- Si-rich a-SiN:H with 13 at.% H (Si52N56H16 model), reaction Si-H + NH3 → Si-NH2 + H2 of one molecule with one Si-H bond, one site selected for low TS energy, d(Si–H) = 1.48 Å, attacked Si with 1 H and 3 N neighbors, leaving H with 1 Si: rev-vdW-DF2 on r2SCAN+rVV10 geometries (remark: barely checked against measurements; the glass is a bond-switching model; other bonds change too; probably about 0.2 eV too low, to judge by coupled cluster on molecules; a higher saddle may lie on the way) transition-state energy relative to the gas-phase molecule and pristine glass 0.85 eV
- reaction Ir(MeCp)(cod)* → Ir(MeCp)* + cod* on Ir(100), cod: 1,5-cyclooctadiene: harmonic transition-state theory on optB88-vdW//rev-vdW-DF2 (remark: the same calculation in rev-vdW-DF2 missed its lab check on barriers; the path may rise further; only an estimate, as no saddle converged) log10 of the forward rate constant in s⁻¹ at 200 °C -2.1, log10 of the forward rate constant in s⁻¹ at 300 °C 0.6, log10 of the forward rate constant in s⁻¹ at 400 °C 2.5, log10 of the backward rate constant in site⁻¹ s⁻¹ at 300 °C and unit coverages -30.1, common logarithm of the reaction probability per molecule striking the surface from the gas at 300 °C -2.5
- hydroxylated α-Al2O3(0001), with 15.3 bridging OH per nm², Al atom (in AlHO; bonded to O, and to 3 O of the surface) of the adsorbed product of the step (O)2AlMe* + H2O → (O)2Al(OH)* + CH4 (earlier: AlMe3 monomer binds at O-H and loses Me as CH4, then the grafted group loses Me as CH4 to another O-H), coverage 0.73 per nm²: r2SCAN ΔSCF on r2SCAN+rVV10 geometries (remark: not checked against measurements; the product may have lower forms) Al 2p3/2 binding energy shift relative to Al bonded to 3 C in gas-phase trimethylaluminum -1.72 eV, initial-state Al 2p3/2 binding energy shift vs. Al bonded to 3 C in gas-phase AlMe3 -1.04 eV
- AlCl3 adsorbed on a RuAl(100) slab, Al-terminated and precovered with 2.5 EtCp per nm², slab area 1.61 × 10⁻¹⁴ cm² per cell: rev-vdW-DF2 (remark: the search may have missed a lower arrangement of the layer) q_Bader(ads) -0.45 e, work function shift upon adsorption 0.36 eV, top harmonic vibrational frequency of the adsorbed species 454 cm-1
- alpha-quartz silicon dioxide in P3_221, Zr–S complex (Zr_Si–S_O), overall spin moment 0 μB when the defect charge is +2, 1 μB when it is +1, metastable arrangement when it is +2: DD-r2SCAN (remark: it has rearranged away from the named sites; a lower electronic state was found; such values missed their lab check) Franck–Condon energy E_FC in final charge state +2, from the ground-state geometry of initial charge state +1 2.55 eV, Franck–Condon energy E_FC in final charge state +1, from the ground-state geometry of initial charge state +2 3.99 eV
- In-O bond breaking in In(OH)2(H2O)-OZn(OH)(H2O)2 by aqueous HF, as a cluster model of an oxide of In, Ga, Zn or Sn (IGZO, ITO and the like), 3 additional explicit water molecules, 1 M etchant, alternative to the lowest pathway found, incoming group binds to the metal first: r2SCAN-D4/SMD//B3LYP-D4 (remark: this method missed its lab check; the metal has fewer neighbors than in many solids, so may react far more easily than its film; the metal may hold too few waters; ωB97M-V's barriers on metals are below measured ones; forms with a further bridge, which can be much lower, were left out) Gibbs free energy barrier at 25 °C (largest rise from the reactants or any preceding minimum) 44.7 kJ mol⁻¹
- vacuum-separated ZrO2 (001) slab containing 6 cation planes and constructed from the tetragonal structure (space group P42/nmc), clean slab, indexed to a 3.6 × 3.6 × 5.2 Å bulk cell: PBEsol on r2SCAN+rVV10 geometries (remark: not checked against measurements; it may have no barrier to the lower form; only metastable) surface energy (mean of both faces) 1.35 J m-2, ΔE vs. bulk monoclinic (P21/c) 442.6 meV per cation, magnitude of the vacuum-level step across the film 0.00 eV
- gaseous PH2I, name: iodophosphine: binary-encounter-Bethe (BEB) theory on G0W0 levels//ωB97X-D3(BJ) (remark: not checked against measurements) energy of the electron-impact ionisation cross-section maximum 55 eV
- two α-In2Se3-type In2S3 layers, the upper one fourfold side down and the lower one fourfold side up, sliding from AcBbA BcCaB to AcBbA CaAbC stacking, in-plane lattice strained -4% along both axes, site letters run upward, cations lowercase and anions uppercase: r2SCAN+rVV10 (remark: not checked against measurements; a layer's own planes slip at some shifts, so it may keep its form only by symmetry) γ_DW (shear, Frenkel-Kontorova) 0.662 eV/nm, tensile domain-wall energy per unit length in the FK model 1.242 eV/nm, width of a tensile domain wall in the Frenkel–Kontorova model 7.88 nm
- near-interfacial H_i defect in an a-ZrO2/a-Al2O3 stack, amorphous Al2O3 layer, 4.7 Å away from interface 2, bonded to 1 oxygen when the charge is +1 and to 2 aluminum when it is -1: TASK (remark: one site in one model; shallow levels aren't counted; its depth differs with its charge) stable charge state at the VBM of amorphous ZrO2 1 e, charge state of lowest formation energy at the conduction band minimum of amorphous ZrO2 -1 e
- aqueous-phase deprotonation step [Mg(SO4)(H2O)5] → [Mg(SO4)(OH)(H2O)4]⁻ + H⁺, ligand, in any protonation state: sulfate: ωB97M-V/SMD//B3LYP-D4 with 12 explicit outer waters (remark: this method missed its lab check; the method's mean absolute error on like measurements is 1.6 log units) −log₁₀ K_a (T = 25 °C) 9.9, standard reaction Gibbs energy at 25 °C 56.4 kJ mol⁻¹
- an N dangling bond (backed by two Si) with added H near the interface of Si3N4 on the polar faces of GaN, 5.3 Å into the amorphous Si3N4 from interface 1, the Ga face, (0001), of GaN against Si3N4: HSE06 (remark: one site in one model) total spin magnetisation in charge state 0 0.00 μ_B
- aluminum nitride (AlN), Zr–Ge complex (Zr_Al–Ge_Al), charge +1, spin 1/2, about Cs symmetry, nucleus: N with 1 Ge at 1.89 Å and 3 Al at 1.91 to 1.93 Å, 5.02 Å from the atom with the most spin: PBEsol on HSE06 geometries (remark: this charge is never the stable one) isotropic ¹⁴N hfcc 10.4 MHz, dipolar hyperfine coupling T of ¹⁴N (A∥ = A_iso + 2T) 0.49 MHz, ¹⁴N quadrupole coupling constant e²qQ/h 1.73 MHz, spin density integrated over the atom's Voronoi cell 0.013 electrons
- vacant O site in amorphous In–Zn oxide (In:Zn = 2:1), simulation cell of 168 atoms, sample ID 5: HSE06 + transition-state theory with r2SCAN prefactors (remark: a learned potential made the glass; not checked against measurements; corrected for the glass's own relaxation) base-10 logarithm of the diffusivity prefactor D_0 in cm²/s in the +2 charge state, 100–400 °C -0.4
- HfO2 in Pca21, Sr on Hf's site, charge -1, spin 1/2, about C1 symmetry, nucleus: Hf with 7 O at 2.02 to 2.24 Å, 2.08 Å from the atom with the most spin: r2SCAN on HSE06 geometries (remark: this charge is never the stable one; the electron may be partly the host's own) spin density integrated over the atom's Voronoi cell -0.012 electrons
- bare Ge(100), with buckled dimers (p(2×2)), Al atom (bonded to 3 C, and to 2 Ge of the surface) of intact adsorbed AlMe3, coverage 0.78 per nm²: r2SCAN on r2SCAN+rVV10 geometries (remark: at best metastable, as a reacted form is lower) ground-state QTAIM charge of Al 2.18 e, Al Bader charge (core-hole state, incl. hole charge) 1.71 e, Bader electrons gained by the adsorbate upon core-hole creation (overestimates the charge transfer) 0.88
- In-site-doped InP (F-43m) with 6.1×10²⁰ Hg atoms per cm³ (3.12% of that sublattice), without spin-orbit coupling, r2SCAN+rVV10 cell size and shape kept as before doping, periodically spaced neutral dopants: HSE06 on r2SCAN geometries (remark: not checked against measurements) p/N_A 1, calculated bandgap of the undoped material 1.393 eV
- oxygen vacancy in amorphous In–Hf–Zn–O (In:Hf:Zn = 3:1:2), averaged over sites: DD-PBE0 (remark: a learned potential made the glass; not checked against measurements; some of its traps are shallow in r2SCAN, and may ionise in a larger cell; leaves out sites that trap nothing; at some sites another trap is over 1 eV lower) E_CBM - E(0/+2) 0.01 eV, trap depth below E_C of the (+2/0) level, after any downhill migration hop in each charge state -0.08 eV, E_C − ε(+2/0), both charge states at one site 0.42 eV
- β-Si3N4 in P63/m, Ti on Si's site next to a vacancy of N, in its lowest form at each charge: HSE06 (remark: the supercell may bias an open shell's anisotropy; not checked against measurements) dE_f/dε for biaxial strain in the (001) plane, tension positive, q = 0 5 meV/%, strain derivative of the defect formation energy for uniaxial stress along [100] (tensile strain positive), charge state 0, minimum over defect orientations -24 meV/%, strain sensitivity of the defect formation energy under [100] uniaxial tensile stress, signed maximum over orientations (q = 0) 18 meV/%
- PtSSe on ZrS2 with the S plane at the interface (S-Pt-Se upward), AbC BcA stacking, registry given bottom first, anions in caps, strained to a shared lattice constant a: HSE06-D3(BJ) on r2SCAN+rVV10 geometries (remark: not checked against measurements; sensitive to the layer spacing, which this method didn't relax) bilayer energy minus that of the AbC AbC stacking sequence 44.58 meV per unit cell
- c-BN:O (F-43m) with O_N on 3.12% of N sites, 2.7×10²¹ cm⁻³, periodic charge-neutral doping, pristine r2SCAN lattice constants, SOC not included: r2SCAN (remark: not checked against measurements) Fermi-surface spectral weight of the unfolded band 58 %, projection of the band onto O atoms at the Fermi surface 8.3 %, site-projected band weight at the Fermi surface (replaced atom, before doping) 1.2 %
- amorphous In-Ga-Zn oxide (In:Ga:Zn = 2:3:1), In atom (bonded to 5 O and 1 H; to 6 O without the defect; 2.05 Å from the defect) at an O vacancy with one H 2.5 Å away (charge -1; as H on metal; the missing O was bonded to 2 In, 1 Ga and 1 Zn; the metals nearest to the vacant site are In at 1.6 Å, Ga at 1.7 Å, Zn at 2.3 Å, In at 2.6 Å and In at 3.5 Å): HSE06 on r2SCAN geometries (remark: such values missed their lab check, which had only other elements; a learned potential made the glass; metals trap two of the electrons, and in HSE06 such forms are almost never as stable as charge +1) ¹¹⁵In quadrupole coupling C_Q (eQV_zz/h) -258 MHz
- substitutional Hf on the Si site near the Si(001) surface covered with HfO2, 2.7 Å into the Si from interface 2, the lower (001) face of Si against HfO2, at a site bonded to 4 Si: HSE06 (remark: one site in one model) total spin magnetisation in charge state +1 1 μ_B, d(Hf–O), shortest bond of the Hf atom, q = +1 2.205 Å, IAO partial charge on Hf (charge state +1) 0.97 e, largest Hirshfeld atomic magnetic moment, on Si, in charge state +1 0.30 μ_B
- gas-phase protolysis SiH(N(CH3)2)3 + HBr → SiBr(N(CH3)2)3 + H2: transition-state theory with Eckart tunneling on r2SCAN-D4//ωB97X-D3(BJ) (remark: the same calculation in ωB97M-V missed its lab check on rates) log10(k_∞/cm³ molecule⁻¹ s⁻¹) at 100 °C -25.3, log10(k_∞/cm³ molecule⁻¹ s⁻¹) at 200 °C -22.7, log10(k_∞/cm³ molecule⁻¹ s⁻¹) at 300 °C -21.0, log10(k_∞/cm³ molecule⁻¹ s⁻¹) at 400 °C -19.8
- interfacial Zn in the Mo(110)/N-TiN(111) coincidence interface (N-terminated TiN), area per solute 0.98 nm², supercell with 14:13 surface cells, rotation angle 0.8°, in-plane strains in TiN of 0.2% and -2.7%: RPBE (remark: the same calculation in r2SCAN missed its lab check; an idealized interface, with no sites tried inside the TiN; the fracture surfaces are metastable) effect of solute on work of separation, per solute atom, Rice-Wang (positive = cohesion-enhancing, negative = embrittling), TiN-side fracture surface carrying the solute -0.93 eV
- Si_ad on Pd-terminated Pd2Si(11-20) (Fe2P prototype), lowest-energy termination, no surface reconstruction: PBEsol (remark: the same calculation in r2SCAN missed its lab check on pure metals' adatoms; a lower path may exist; no saddle was resolved above the path's highest minimum; the saddle point is unconfirmed; this ideal face wouldn't be stable in equilibrium; the crystal distorts easily, so it may depend on the cell) migration energy along [001] 0.88 eV, activation energy for diffusion along [001] (formation + migration), stoichiometric crystal at 300 °C 1.43 eV, E_TS − E(lowest metastable state) on the migration path along [001] 0.35 eV, diffusion barrier E_m perpendicular to [001] 1.18 eV, sum of formation and migration energies for diffusion across [001], stoichiometric composition at 300 °C 1.73 eV
- silicon (Si), Se–Se complex (Se_Si–Se_Si), charge +1, spin 1/2, about D3d symmetry, nucleus: Si with 4 Si at 2.35 to 2.36 Å, 4.41 Å from the atom with the most spin, mean of 6 alike: PBEsol on HSE06 geometries (remark: probably depends on the cell's size; sensitive to the k-mesh; the isotropic part lacks core polarization) Fermi-contact hyperfine coupling a for silicon-29 -8.20 MHz, axial spin-dipolar term b of the ²⁹Si A-tensor (A∥ = a_iso + 2b) 0.05 MHz
- amorphous indium gallium oxide with an atomic In:Ga ratio of 1:1, Ga atom (with a share of the trapped electrons; neighbours O at 1.87, 1.89 and 1.89 Å; nearest metal Ga at 2.40 Å; 3.89 Å from the defect) at interstitial H (charge -1; as a hydroxyl; nearest metals Ga at 2.6 Å, In at 2.6 Å, In at 2.6 Å, Ga at 3.1 Å and In at 3.2 Å): r2SCAN (remark: not checked against measurements; a learned potential made the glass; it may ionize in a larger cell; metals trap two of the electrons, and in HSE06 such forms are almost never as stable as charge +1; includes a lasting rearrangement of the glass; without the cell's charged background, about 0.2 eV higher per unit of positive charge; with the core hole its sign may differ) initial-state chemical shift of the Ga 1s binding energy from its mean in the defect-free film -0.48 eV, Ga 1s binding energy shift without final-state effects, relative to the same atom in the absence of the defect -0.40 eV
- magnesia (MgO), Na–N complex (Na_Mg–N_O), most stable geometry for each charge state: HSE06 (remark: not checked against measurements) E(0/+3) - E_VBM 0.79 eV, shift per unit pressure of the (+3/0) defect level measured from the valence band edge, E_T − E_V -36 meV/GPa, pressure coefficient of the depth of the (+3/0) charge transition level below the conduction band edge 100 meV/GPa
- copper (Cu) in Fm-3m, (100) cleavage through a layer of substitutional Li on Cu sites, 3.92 Li atoms/nm² (1 per 4 primitive surface cells), charge-neutral supercell, cleaved between atomic layers 1.79 Å apart: r2SCAN normal traction T_n at rigid opening δ = 0.25 Å 15.5 GPa, normal traction T_n at rigid opening δ = 0.45 Å 20.0 GPa, normal traction T_n at rigid opening δ = 0.6 Å 20.7 GPa, normal traction T_n at rigid opening δ = 0.65 Å 20.7 GPa, normal traction T_n at rigid opening δ = 0.9 Å 18.8 GPa, normal traction T_n at rigid opening δ = 1.4 Å 12.1 GPa
- gaseous RhCp(CO)(PMe3), name: carbonyl(cyclopentadienyl)(trimethylphosphine)rhodium: binary-encounter-Bethe (BEB) theory on G0W0 levels//ωB97X-D3(BJ) (remark: not checked against measurements) electron-impact total ionization cross section (TICS) at 50 eV 35.1 Å², electron-impact total ionization cross section (TICS) at 70 eV 36.7 Å², electron-impact total ionization cross section (TICS) at 100 eV 35.6 Å², electron-impact total ionization cross section (TICS) at 200 eV 28.1 Å², electron-impact total ionization cross section (TICS) at 500 eV 16.5 Å², electron-impact total ionization cross section (TICS) at 1000 eV 10.0 Å²
- gaseous WEtCl5, name: pentachloro(ethyl)tungsten: G0W0@ωB97X-D3(BJ)//ωB97X-D3(BJ) (remark: not checked against measurements) ionisation energy of occupied level 19, counted from the highest, degenerate levels grouped 25.9 eV